Calculated properties

* CsAgO2 [No. 47]: SevenNet-l3i5+D3(BJ) (machine-learned potential) (remark: without LO-TO splitting) highest Γ-point phonon frequency 510 1/cm
* SnSi2 [Imma], at 0.5 GPa: GGA-PBEsol DOS within ~0.2 eV of EF 0.145 states/eV per atom